Computed values

reaction Ir(EtCp)(cod)* → Ir(cod)* + (EtCp)* on Si-terminated IrSi(011) (axes b < a < c), cod: 1,5-cyclooctadiene | RPBE//rev-vdW-DF2 (remark: the barrier may be far too high, as the path may not begin at the reactant's lowest pose; DFT didn't follow the whole path) | transition-state energy referenced to the vapor-phase reactant 2.09 eV
the second transition state in the aqueous cleavage of the Si-O bond of Si(NH2)3-OSiH3 (a cluster model of silicon oxynitride) by F⁻, 3 further explicit waters, etchant at 1 mol/L, associative path; at this point: Si-O breaks | B3LYP-D4/C-PCM | silicon–oxygen separation along the bond to the leaving group 2.714 Å | imaginary-mode frequency ν<sub>i</sub> (magnitude) 99 1/cm